{"formula": "α-Al2O3", "sg": "R-3c", "case": "Ca on Al's site next to F on O's site, charge +2, spin 1, about C1 symmetry, nucleus: O with 4 Al at 1.88 to 2.15 Å and 1 O at 2.13 Å, with the most spin", "xc": "HSE06", "isotropic part of the ¹⁷O hyperfine tensor [MHz]": -29.1, "uniaxial hyperfine constant b of the oxygen-17 nucleus (A∥ = a + 2b) [MHz]": -39.8, "¹⁷O quadrupole coupling constant [MHz]": -8.35, "η_Q": 0.39, "Voronoi atomic spin population ρ [electrons]": 0.483, "integrated s spin density inside the atomic PAW sphere [electrons]": 0.011}
{"formula": "baddeleyite-type hafnium dioxide", "case": "Sc_Hf–Si_Hf complex, charge -2, spin 1/2, about C1 symmetry, nucleus: O with 1 Si at 1.66 Å, 1 Hf at 2.07 Å and 1 Sc at 2.19 Å, 1.66 Å from the atom with the most spin", "xc": "PBEsol on HSE06 geometries", "isotropic part of the ¹⁷O hyperfine tensor [MHz]": -48.1, "uniaxial hyperfine constant b of the oxygen-17 nucleus (A∥ = a + 2b) [MHz]": -8.89, "¹⁷O quadrupole coupling constant [MHz]": -2.82, "Voronoi atomic spin population ρ [electrons]": 0.056}